YScPt4Al2 [P-6m2, #187], Sn substituting for Al, 1-in-8 replacement / r2SCAN+rVV10 / density of states within about 0.4 eV of the Fermi energy: 0.475 states/eV per atom
Ti2W2CN [I-4m2], (100) surface, 8.4 Å film / optPBE-vdW / density of states within about 0.2 eV of the Fermi energy: 0.785 states/eV per atom